Calculated properties

We ran rev-vdW-DF2 on Ru(CH2CHCHCH2) on O/Ru(0001) at an O precoverage of 11.8 atoms/nm² (cell cross-section 1.02 nm^2) and found that its net Bader charge on the adsorbate is 0.68 e, its work function change on adsorption is -1.36 eV and its highest harmonic wavenumber of the adsorbate is 3117 cm-1.
We ran rev-vdW-DF2//r²SCAN+rVV10 on the reaction OH(surface) + 1/2 Cl2(g) → Cl(surface) + 1/2 O2(g) + 1/2 H2(g) on hydroxylated monoclinic HfO2(-111), with 2.3 terminal OH and 2.3 bridging OH per nm², after replacing 0.8 OH per nm² by Cl (1.31 nm^2 surface supercell) (remark: not checked against measurements) and found that its mean reaction energy (from zero up to this coverage) is 1.12 eV.
When MoO2Cl2 adsorbed on a full inhibitor layer of bis(dimethylamino)dimethylsilane (bound by SiMe2(NMe2)2 + H* → SiC4H12N* + C2H7N; 2.3 per nm²) on hydroxylated monoclinic ZrO2 (-111) surface with a bridging OH density of 4.5 nm⁻² (surface cell area 1.33 nm², p = 10 Pa) is calculated with transition-state theory on r²SCAN+rVV10 (remark: not checked against measurements; the reference layer relaxed to a lower form; with estimated vibrations), the log10 of the equilibrium fractional coverage by the intact molecule, ignoring reactions (400 °C) is -10.7.
When orthorhombic Ni5Al3 (space group Cmmm, No. 65) (0.2 at.% Al excess, a < b) is calculated with PBEsol + dilute-defect thermodynamics (remark: the same calculation in r2SCAN missed its lab check on diffusion in compounds; a lower path may exist; a lower form of the defect may exist), the effective activation energy at 300 °C of diffusion by the Ni antisite-vacancy pair, formation plus migration (along b) is 4.75 eV.
When wurtzite Al0.75Sc0.25N with silicon substituted on 6.25% of cation sites and a compensating cation-vacancy concentration of 2.08% of cation sites (zero external stress, random alloy modelled by one Al32Sc12Si3N48 SQS, no domain walls) is calculated with r²SCAN+rVV10 (remark: this method missed its lab check), the piezoelectric constant d33 is 14.0 pm/V, the piezoelectric constant d31 is -4.8 pm/V, the piezoelectric constant d15 is -2.8 pm/V and the piezoelectric constant d33,f of a clamped film (along c) is 9.25 pm/V.
When an O vacancy occupied by two H in amorphous In-Ga-Zn oxide with In:Ga:Zn = 1:2:1 (averaged over sites) is calculated with r²SCAN + transition-state theory (remark: a learned potential made the glass; not checked against measurements), the log10 of the lowest-barrier hop's rate per second (charge 0, from two H on metals to one H on metal and a hydroxyl, at 100 °C) is -1.0, the log10 of the lowest-barrier hop's rate per second (charge 0, from two H on metals to one H on metal and a hydroxyl, at 250 °C) is 2.9 and the log10 of the lowest-barrier hop's rate per second (charge 0, from two H on metals to one H on metal and a hydroxyl, at 400 °C) is 5.2.
We ran PBEsol on trigonal SrAl2H2 (space group P-3m1, No. 164) (r2SCAN lattice parameters and atomic positions) and found that its mean Fermi velocity is 5.84 ×10⁵ m/s.
When the band of the bend of OH bonded to Si (mixed with the antisymmetric Si-O stretch of OH bonded to Si; motion of the slab's own bonds; the lower in wavenumber of 2 such; 5 modes per cell) on α-quartz SiO2(0001) with 9.7 geminal silanols per nm² (supercell cross-section 1.4 nm²) is calculated with r²SCAN+rVV10 (remark: such values missed their lab check in r2SCAN+rVV10), the harmonic wavenumber (intensity-weighted mean) is 1003 cm-1 and the harmonic wavenumber with D in place of H is 760 cm-1.
We ran rev-vdW-DF2 on a Si2H6 adsorbate on Si-terminated NbSi2(10-12) bearing 5.2 I atoms nm⁻² (cell cross-section 1.53 nm^2) (remark: a rough estimate, and no saddle) and found that its energy to press the molecule through the layer, relative to the gas is 0.16 eV.
When the aqueous conversion of [Sb(NH2OH)(OH)3] (seesaw, singlet, ligand bound by 1 amine N, protonated at O on N) to [Sb(NH2O)(OH)2] (trigonal pyramidal, singlet, ligand bound by 1 O on N) (balanced by liquid water; ligand, in any protonation state: hydroxylamine) is calculated with ωB97M-V/SMD//B3LYP-D4 with 12 explicit outer waters and a learned potential's vibrations (remark: not checked against measurements; unsure by about 10 kJ/mol), the standard Gibbs energy change at 25 °C is 14.0 kJ/mol.
When the electron-induced ion-pair dissociation of gaseous Fe(CO)4 into CO⁺ and Fe(CO)3⁻ is calculated with CCSD(T)//ωB97X-D3(BJ) (remark: not checked against measurements; a ground state's spin is unsure; spin-contaminated), the thermochemical threshold energy at 0 K is 13.85 eV.
When electron-impact ion-pair formation from gas-phase MoOCl(NH2) giving MoCl(NH2)⁺ and O⁻ is calculated with CCSD(T)//ωB97X-D3(BJ) (remark: not checked against measurements; some of this molecule's thresholds have a large triples correction; a ground state's spin is unsure), the thermochemical threshold energy at 0 K is 12.91 eV.
When CH3F/CoAl(110) with mixed Al/Co termination is calculated with rev-vdW-DF2 (remark: this method missed its lab check on binding energies), the harmonic free energy of adsorption at 10 Pa (200 °C) is 0.77 eV, the harmonic free energy of adsorption at 10 Pa (300 °C) is 0.96 eV and the harmonic free energy of adsorption at 10 Pa (400 °C) is 1.15 eV.
When an O vacancy with added F near the interface of amorphous HfO2 on amorphous SiO2 (1.2 Å into the amorphous HfO2 from interface 1) is calculated with HSE06 (remark: one site in one model; includes a wider rearrangement of the stack; not checked against measurements), the binding energy (positive if bound) relative to a free F atom (charge +1 before and after) is 6.82 eV and the binding energy (positive if bound) relative to a free F atom (Fermi level at the CBM of amorphous HfO2) is 4.96 eV.
We ran B2GP-PLYP-D3(BJ)//ωB97X-D3(BJ) on cleavage of the PdI–I bond in gas-phase PdI2 (remark: not checked against measurements; includes a large, rough spin-orbit shift) and found that its bond dissociation energy at 0 K is 1.89 eV.
When CF3C(O)2CHC(CF3)O* dissociation to CF2C(O)CHC(CF3)(O)O* + F* at the (111) surface of copper is calculated with optB88-vdW//rev-vdW-DF2 (remark: the same calculation in rev-vdW-DF2 missed its lab check), the activation barrier from the adsorbed reactant is 0.99 eV.